Q: What does rev-vdW-DF2//r²SCAN+rVV10 give for the reaction S(g) → S(surface) on initially clean Rh(111) after adsorption of 4.0 S atoms per nm² (0.75 nm² supercell) (remark: r2SCAN+rVV10 missed its lab check; r2SCAN+rVV10's magnetism here may be an artefact)?
A: The mean reaction energy between zero coverage and this coverage is -5.55 eV.

Task: estimate the HSE06//r²SCAN+rVV10 result for the reaction H(surface) + 1/2 F2(g) → F(surface) + 1/2 H2(g) on Ge(111), with one H on each top Ge atom, after replacing 4.8 H per nm² by F (1.25 nm² cell) (remark: r2SCAN+rVV10 missed its lab check on metals).
Answer: mean reaction energy between zero coverage and this coverage -3.05 eV

Q: What does rev-vdW-DF2//r²SCAN+rVV10 give for the reaction N(g) → N(surface) on initially clean Nb(110) after adsorption of 9.8 N atoms per nm² (0.92 nm² supercell) (remark: r2SCAN+rVV10 missed its lab check; a rebuilt layer, which a real surface needn't reach)?
A: The mean reaction energy between zero coverage and this coverage is -7.81 eV.

Q: What does r²SCAN+rVV10 give for the reaction Cl(g) → Cl(surface) on initially clean Ir(100) after adsorption of 0.9 Cl atoms per nm² (1.18 nm² supercell) (remark: this method missed its lab check)?
A: The mean reaction energy between zero coverage and this coverage is -3.66 eV.

Task: estimate the rev-vdW-DF2//r²SCAN+rVV10 result for the reaction F(g) → F(surface) on initially bare 4H-SiC(11-20) after adsorption of 7.5 F per nm² (1.07 nm² supercell) (remark: r2SCAN+rVV10 missed its lab check on metals).
Answer: mean reaction energy between zero coverage and this coverage -5.50 eV

Task: estimate the r²SCAN+rVV10 result for the reaction F(g) → F(surface) on initially bare Au(100), after adsorbing 0.7 F per nm² (1.34 nm² cell) (remark: this method missed its lab check).
Answer: mean reaction energy between zero coverage and this coverage -3.13 eV

Q: What does HSE06//r²SCAN+rVV10 give for the reaction N(surface) + 3 HF(g) → 3 F(surface) + NH3(g) on reconstructed F/NH-containing amorphous Si3N4 with 2.6 nm⁻² of N each substituted by 3 F (1.16 nm² supercell) (remark: not checked against measurements; a rebuilt layer, which a real surface needn't reach; its edge-sharing tetrahedra may be unusually reactive; one patch of a glass that a learned potential made)?
A: The mean reaction energy between 1.7 nm⁻² and this coverage is -2.61 eV.

Q: What does r²SCAN+rVV10 give for the reaction F(g) → F(surface) on F-adsorbed Si(111) (θ = 11.7 F/nm², clean starting surface: 2×2 with adatoms and rest atoms) (1.53 nm² supercell) (remark: this method missed its lab check on metals; a rebuilt layer, which a real surface needn't reach)?
A: The mean reaction energy between zero coverage and this coverage is -5.55 eV.